DFT results

As2 Li2 Si1 (I4̄2d) by DFT-HSE06 => calculated VBM–CBM gap 2.09 eV
C2 Ta1 W1 (P6₃mc) by DFT-r2SCAN => net spin moment 0.00 μB/atom